(111)-oriented TiN with one NH on every N site of the next growth layer, surface N atom (bonded to 3 Ti, and to Zr of the adsorbate; level with the adsorbate-free surface's top heavy atom) beside the adsorbed product of the step N-H* + ZrCl4 → N-ZrCl3* + HCl, surface concentration Γ = 1.08 nm⁻² / r²SCAN on r²SCAN+rVV10 geometries (remark: an idealized termination; the product may have lower forms) / Q_Bader of N (ground state): -1.55 e / final-state Bader charge of N, including the core-hole charge: -1.35 e
pristine W(110), N atom (in CH3N; bonded to C, and to 3 W of the surface) of the adsorbed product of the step NMe2* → NMe* + CH3* (earlier: NMe2 is adsorbed alone), surface concentration Γ = 0.88 nm⁻² / r²SCAN on r²SCAN+rVV10 geometries (remark: the product may have lower forms) / Q_Bader of N (ground state): -1.39 e / final-state Bader charge of N, including the core-hole charge: -1.28 e / Bader electron gain ΔN of the adsorbate in response to core ionization (overestimates the transferred charge): 0.72
p(2×2) asymmetric-dimer reconstruction of clean Ge(100), N atom (in C2H6N; bonded to 2 C, and to Ge of the surface) of reacted Sn(NMe2)4 (split into C6H18N3Sn (on Ge) and C2H6N (on Ge)), surface concentration Γ = 0.78 nm⁻² / r²SCAN on r²SCAN+rVV10 geometries (remark: other products may be lower) / Q_Bader of N (ground state): -1.28 e / final-state Bader charge of N, including the core-hole charge: -1.20 e / Bader electron gain ΔN of the adsorbate in response to core ionization (overestimates the transferred charge): 0.34
bare β-Si3N4(0001), surface N atom (bonded to 2 Si, and to Mg of the adsorbate; 0.3 Å below the adsorbate-free surface's top heavy atom; one of 2 alike) beside reacted MgCp2 (split into C5H5Mg (on N and Si) and C5H5 (on Si)), coverage 0.67 per nm² / r²SCAN on r²SCAN+rVV10 geometries (remark: the surface is metastable, as it has a lower form; other products may be lower) / Q_Bader of N (ground state): -2.25 e / final-state Bader charge of N, including the core-hole charge: -1.68 e / initial-state N 1s CLS range over like atoms (max − min): 0.25 eV
pristine Pt(111), N atom (in C6H14NSi; bonded to 2 C and Si) of reacted SiH3(NiPr2) (split into C6H14NSi (on Pt) and 3 × H (on Pt)), surface concentration Γ = 0.94 nm⁻² / r²SCAN on r²SCAN+rVV10 geometries (remark: other products may be lower) / Q_Bader of N (ground state): -1.56 e / final-state Bader charge of N, including the core-hole charge: -1.35 e / Bader electron gain ΔN of the adsorbate in response to core ionization (overestimates the transferred charge): 0.68
wurtzite GaN (space group P63mc), B on Ga's site next to interstitial Be, charge +2, atom: N with 1 B at 1.55 Å, 1 Be at 1.86 Å and 3 Ga at 2.07 to 2.22 Å, 1.6 Å from the defect / DFT-r2SCAN / QTAIM atomic charge of N in the ground state: -1.95 e / shift in the QTAIM atomic charge of N from its value in the defect-free crystal: -0.34 e